Computed values

2H-AlN, Mg–Sc complex (Mg_Al–Sc_Al), charge -1, atom: N with 2 Al at 1.83 Å, 1 Sc at 2.00 Å and 1 Mg at 2.04 Å, 2.0 Å from the defect by HSE06 ΔSCF on r2SCAN geometries (remark: such values missed their lab check) -> N 1s core-level binding energy shift from the defect-free crystal -1.45 eV